formula  space group  system  method  remark  surface energy [J m⁻²]
Cu2HgGeS3Se  Cm  (010) surface, 11.7 Å film  HISS  doubtful: it includes the strain energy of another functional's geometry  0.5
PdPb2  I4/mcm  (100) surface, 6.9 Å film  rev-vdW-DF2  doubtful: it includes the strain energy of another functional's geometry  0.6
VSn2(0001) surface  P6222  thickness t = 9.7 Å  r2SCAN  doubtful  0.6
Cu4ZnAl(0 1 0) surface  C2/m  thickness t = 5.2 Å  MACE-MPA-0 (machine-learned potential)  -  1.4
Ba2InO4  I4/mmm  (001) surface, 19.8 Å film  r2SCAN  -  0.6
MgCd2Zn2S5  Cm  (010) surface, 5.9 Å film  HISS+SOC  doubtful: it includes the strain energy of another functional's geometry  0.5
Sc2RuBi(1 1 0) surface  P4/mmm  thickness t = 4.6 Å  r2SCAN  -  1.2
Ca2Ag(1 0 0) surface  I4/mmm  thickness t = 9.2 Å  MACE-MPA-0 (machine-learned potential)  -  0.6
MnRh6Al5(0 1 0) surface  Cmmm  thickness t = 6.3 Å  PBEsol  -  2.2
CeCoSb2(1 0 0) surface  P4/nmm  thickness t = 4.3 Å  PBEsol  -  0.9
TiIrPt(10-10) surface  P63/mmc  thickness t = 11.3 Å  optB88-vdW  doubtful: it includes the strain energy of another functional's geometry  2.3
Ca2CdO3(10-10) surface  P-3m1  thickness t = 8.8 Å  r2SCAN  -  2.0
VW4Si3  I4/mcm  (101) surface, 10.7 Å film  MS-PBEl  doubtful: it includes the strain energy of another functional's geometry  2.6
Zr2TiVC4  R3m  (11-20) surface, 7.9 Å film  PBEsol  -  3.2
Rb2NaRhCl6(10-10) surface  P-3m1  thickness t = 12.0 Å  PET-OMat-S (machine-learned potential)  -  0.1
LiBa2CuP2(11-20) surface  P-6m2  thickness t = 10.7 Å  HISS  doubtful: it includes the strain energy of another functional's geometry  0.8
TaNbVW(1 1 0) surface  F-43m  thickness t = 4.5 Å  HSE06  doubtful: it includes the strain energy of another functional's geometry  2.9
MnPd10(0 0 1) surface  C2/m  thickness t = 11.8 Å  PET-OMat-S (machine-learned potential)  -  1.6
NiV2S4(0 1 0) surface  C2/m  thickness t = 4.8 Å  SevenNet-l3i5 (machine-learned potential)  -  0.5
Ag2PdSnF8  P-1  (110) surface, 3.7 Å film  vdW-DF-cx  doubtful: it includes the strain energy of another functional's geometry  0.3
CaZnIn  P-62m  (10-10) surface, 18.8 Å film  PBEsol  -  0.8
HgGa4Sb4Te(11-20) surface  R3m  thickness t = 8.7 Å  PBEsol  -  0.4
Sc4In2O  I4/mmm  (001) surface, 15.1 Å film  PBEsol  -  0.8
ZnVO3(0 0 1) surface  P-1  thickness t = 10.0 Å  r2SCAN+rVV10  doubtful: it includes the strain energy of another functional's geometry  0.6
PdNiAuIn2(11-20) surface  P3m1  thickness t = 4.4 Å  HISS  doubtful: it includes the strain energy of another functional's geometry  1.0
CaRuCuSi2(1 0 0) surface  I-4m2  thickness t = 8.0 Å  LDA  doubtful: it includes the strain energy of another functional's geometry  1.7
HfZr2SiC4(11-20) surface  P3m1  thickness t = 5.2 Å  HSE06  -  1.7
TaPtNiCu(1 0 0) surface  I-4m2  thickness t = 7.5 Å  PBEsol  -  2.6
Ti2PdN(11-20) surface  R-3m  thickness t = 5.9 Å  r2SCAN+D3(BJ)  -  2.6
Mn2CoNi(1 0 0) surface  I-4m2  thickness t = 3.5 Å  MEAM (force field)  -  1.8
Ti5Co3Al2(1 1 0) surface  P4/mmm  thickness t = 8.1 Å  BEEF-vdW  doubtful: it includes the strain energy of another functional's geometry  1.8
BaAs2Te2Se6  P-1  (110) surface, 13.0 Å film  HSE06  -  0.1